Simulation summary

* BGa3Ti2 (space group Imm2, orthorhombic): RPA@r2SCAN (remark: doubtful: the cell and its end members may not have kept one structure) E_mix (ref. TiB2 and TiGa2, both P6/mmm) 309.7 meV atom⁻¹